[r²SCAN] tetragonal C1 Mg1 N2 in No. 122: V/N = 13.7 Å^3/atom
[HSE] rhombohedral F1 H3 Mg8 N4 in No. 166: V/N = 11.0 Å^3/atom
[r²SCAN] Hf2WGa3 in R-3m: V/N = 17.0 Å^3/atom
[r²SCAN+D3(BJ)] tetragonal C3 Hf1 Ta1 V1 in No. 107: V/N = 10.8 Å^3/atom
[SevenNet-l3i5 (machine-learned potential)] MgPtIn in F-43m: V/N = 21.7 Å^3/atom
[EAM (force field)] cubic Fe1 W3 in No. 225: V/N = 14.9 Å^3/atom
[r²SCAN] tetragonal Nb6 Pd1 W1 in No. 139: V/N = 17.3 Å^3/atom
[r²SCAN] monoclinic B2 C1 Ca3 La6 Sn3 in No. 12: V/N = 28.4 Å^3/atom
[vdW-DF-cx] Mg2InPN4 in Pmn21: V/N = 12.3 Å^3/atom
[r²SCAN+D3(BJ)] monoclinic ordered MoS0.5SeTe0.5 in No. 8: V/N = 21.2 Å^3/atom
[r²SCAN] rhombohedral Bi2 Cs2 K2 Zn1 in No. 166: V/N = 49.6 Å^3/atom
[r²SCAN+D3(BJ)] orthorhombic Te2 W1 in No. 62: V/N = 26.1 Å^3/atom
[PET-MAD-S 1.6 (machine-learned potential)] trigonal Ba1 Be1 H1 P1 in No. 156: V/N = 17.3 Å^3/atom
[r²SCAN] tetragonal Ga1 Mg4 Sn1 in No. 123: V/N = 24.1 Å^3/atom
[GGA-PBEsol] rock-salt MgSe in Fm-3m: V/N = 20.2 Å^3/atom
[r²SCAN] tetragonal Nb6 Pd1 V1 in No. 139: V/N = 17.1 Å^3/atom